OH/H-terminated Si(100)-(2×1), one of each per dimer, with all OH groups on the same side of the dimer row, reaction O-H* + GaMe3 → O-GaMe2* + CH4 (first ligand exchange), in-plane supercell area 1.18 nm² by rev-vdW-DF2//r2SCAN+rVV10 (remark: r2SCAN+rVV10 missed its lab check on barriers) -> activation barrier (from the adsorbed state) 0.79 eV, transition-state energy (relative to the separated reactants) 0.03 eV, reverse barrier (from the adsorbed products) 1.51 eV
amorphous SiO2 with 4.1 F per nm², ligand transfer F* + Al(CH3)3 → CH3* + AlF(CH3)2, which hands CH3 to a top Si atom (originally bonded to 3 O and 1 F), 1.45 nm² cell by RPBE//r2SCAN+rVV10 (remark: r2SCAN+rVV10 missed its lab check on barriers; one patch of a glass that a learned potential made) -> activation barrier (from the adsorbed state) 0.89 eV, transition-state energy (relative to the separated reactants) 1.13 eV, reverse barrier (from the adsorbed products) 1.75 eV, overall barrier (largest rise from any state to a later one, desorption included) 1.13 eV